Simulation summary

Within MACE-MPA-0 (machine-learned potential), Ga2HfMgO6 in R3 is found to have a bulk modulus of 159 GPa.

GaLa3YZn3 in R3m was studied in GGA-PBEsol, where its bulk modulus equals 56 GPa.

Zr6B2CS3 in C2/m was studied in PET-OMat-S (machine-learned potential), where its bulk modulus equals 144 GPa.

Au4Ga3Sn3 in P3m1 was studied in GGA-PBEsol, where its bulk modulus equals 85 GPa.